DFT results

PBEsol gives vanadium at the Nb position in NbAu in No. 67 (substituted fraction x = 1/16) a substitution energy of 0.4 eV.
r2SCAN predicts that Au substituting for Ru (next to 3 La and 6 Mg) in MgLaRu in P31m (1 in 9) has a substitution energy of -2.3 eV.
r2SCAN+D3(BJ)-ATM predicts that Pt at the Ag position (PtAg) in CsRb2Ag3Bi2 in No. 166 (substituted fraction x = 1/12) has a substitution energy of 0.5 eV.
r2SCAN gives Mo at the Ta position (MoTa) in TiTaNbRh in No. 216 (substituted fraction x = 1/8) a substitution energy of 0.3 eV.
HSE06 predicts that Te at the Bi position (TeBi) (next to 3 Al and 1 Ga) in ordered Ga0.5Al0.5Bi in No. 160 (substituted fraction x = 1/14) (remark: doubtful: it includes the strain energy of another functional's geometry) has a substitution energy of -0.3 eV.
LDA predicts that O at the N position (ON) (3-fold site) in Zr3N4 in No. 166 (substituted fraction x = 1/28) (remark: doubtful: it includes the strain energy of another functional's geometry) has a substitution energy of -1.8 eV.
r2SCAN+SOC gives Al at the Ge position (AlGe) (site 2 of 7) in ordered Sn0.1875Ge0.4375Si0.375 in No. 8 (substituted fraction x = 1/14) (remark: doubtful: it includes the strain energy of another functional's geometry) a substitution energy of 0.3 eV.
MS-B86bl predicts that Cl substituting for Se (site 6 of 7) in Ti2Pt2SSe7 in P3m1 (1 in 21) (remark: doubtful: it includes the strain energy of another functional's geometry) has a substitution energy of -0.7 eV.
r2SCAN gives S at the N position (SN) (site 2 of 5) in ordered In0.6Ga0.4N in No. 8 (substituted fraction x = 1/15) (remark: doubtful) a substitution energy of 0.5 eV.
HSE06 predicts that Au at the Cu position (AuCu) in Ta2CuAl5 in No. 123 (substituted fraction x = 1/4) (remark: doubtful: it includes the strain energy of another functional's geometry) has a substitution energy of 0.3 eV.
r2SCAN gives Ti at the Hf position (TiHf) in HfCuGe2 in No. 129 (substituted fraction x = 1/8) a substitution energy of 0.4 eV.
r2SCAN+SOC gives Cd at the Ga position (CdGa) (site 1 of 3) in Ga5Al2Sb7 in No. 1 (substituted fraction x = 1/10) (remark: doubtful: it includes the strain energy of another functional's geometry) a substitution energy of 0.6 eV.